First-principles data

Q: What does PBEsol ΔSCF on r²SCAN+rVV10 geometries give for a surface Hf atom (bonded to 6 O, and to O of the adsorbate; 3.0 Å below the adsorbate-free surface's top heavy atom) beside the adsorbed product of the step O-H* + MoO2Cl2 → O-MoO2Cl* + HCl on amorphous HfO2 with 6.7 OH per nm² (coverage 0.84 per nm²) (remark: its lab check passed, but had no case like this; one small patch, and a learned potential made the glass; the product may have lower forms; less sure for a transition metal in a compound)?
A: The Hf 4f7/2 chemical shift referenced to the substrate's own Hf 4f7/2 line is 0.45 eV.